Simulation summary

With rev-vdW-DF2, we obtain for the (100) surface of Zr₂Au (I4/mmm) (9.9 Å film) a density of states within about 0.2 eV of the Fermi energy of 1.002 states/eV per atom. Measurements on In (I4/mmm) find a mean surface energy of 0.674 J/m² (high temperature, near melting point). With LDA, we obtain for the (001) surface of body-centered tetragonal indium (13.6 Å film) (remark: doubtful: it includes the strain energy of another functional's geometry) an E_surf of 0.55 J/m².